Calculated properties

C4H10N4O2 (P-1) was studied in r²SCAN+D3(BJ) (remark: doubtful: the cell isn't fully relaxed), where its effective mass of electrons equals 1.18 m_e. Within HSE06 hybrid DFT, W3Si2 (P4/mbm) is found to have a density of electronic states g(E) within roughly 0.2 eV on either side of the Fermi level of 0.347 states/eV per atom. Within DFT (PBEsol), AuIn3O6 (P-1) (P = 2 GPa) is found to have an effective mass of electrons of 0.21 m_e. Within PET-MAD-S 1.6 (machine-learned potential), rocksalt GaTe is found to have a longitudinal sound speed in the polycrystalline material of 3.804 km/s, a transverse elastic wave velocity in the polycrystal of 2.114 km/s and a θ_D from the mean sound velocity of 239.1 K. In experiments on GaTe (monoclinic, C2/m), the Debye temperature is 158 K. Within HSE06 hybrid DFT, CoMnP (P-62m) is found to have a density of electronic states g(E) within roughly 0.2 eV on either side of the Fermi level of 0.267 states/eV per atom, a near-E_F spin polarization of -1.29 % and a maximum spin magnetic moment on a single atom of 3.969 Bohr magnetons. Within WC, Y2Ir2Co (Immm) (at 15 GPa) is found to have a density of electronic states g(E) within roughly 0.2 eV on either side of the Fermi level of 0.971 states/eV per atom, a near-E_F spin polarization of -43.81 % and a maximum spin magnetic moment on a single atom of 0.837 Bohr magnetons. Within LAK, Co4As4Te3Se (R3) (remark: doubtful: it includes the strain energy of another functional's geometry) is found to have a formation energy per atom of -0.03 eV/atom. Ni4La2GeSb3 (P-4m2) was studied in mBEEF, where its atomic volume equals 18.9 A^3/atom.